Simulation summary

Calculations on NbCdI4 (C2/m) (+0.75% shear strain between [001] and [010]) with r²SCAN+D3(BJ) yield a density of states within about 0.2 eV of the Fermi energy of 0.758 states/eV per atom, a total energy per atom referenced to zero strain of 0.117 meV per atom and a shearing stress of 0.144 GPa.

Calculations on CaAgSn2 (P4/nmm) with vdW-DF-cx yield a density of states within about 0.2 eV of the Fermi energy of 0.484 states/eV per atom.

With PBEsol, we obtain for ordered Pt2Ge0.5Si0.5 (P4/mmm) a density of states within about 0.2 eV of the Fermi energy of 0.261 states/eV per atom.

With OFR2, we obtain for Pd5Zn3 (Cmmm) a density of states within about 0.2 eV of the Fermi energy of 0.351 states/eV per atom.

Calculations on SnHfMoS6 (P3m1) with HSE06 yield a density of states within about 0.2 eV of the Fermi energy of 0.110 states/eV per atom.

With r2SCAN, we obtain for Nb2PtNi3 (Pmm2) a density of states within about 0.2 eV of the Fermi energy of 0.671 states/eV per atom.

With PBEsol, we obtain for Ba3Ge2Si2 (Immm) a density of states within about 0.2 eV of the Fermi energy of 0.596 states/eV per atom.

Calculations on FeCoSe3 (Cmc2_1) with LDA (remark: doubtful) yield a density of states within about 0.2 eV of the Fermi energy of 0.593 states/eV per atom.